PBE0-D3(BJ)//ωB97X-D3(BJ) predicts that the gas-phase dissociative electron attachment e⁻ + nPrOH → C2H5 + CH2OH⁻ (parent molecule: 1-propanol) (remark: not checked against measurements) has a reaction threshold energy from thermochemistry at 0 K of 3.88 eV.

r²SCAN ΔSCF gives an O atom (neighbours Ga at 1.85 Å (which has 5 O), Ga at 1.92 Å (5 O), In at 2.19 Å (6 O)) in a-In-Ga-O (cation ratio In:Ga = 3:1) (defect-free, quenched sample 4) (remark: not checked against measurements; a learned potential made the glass) a core-electron binding energy shift ΔCEBE of O 1s from the O mean in the defect-free film of -0.52 eV.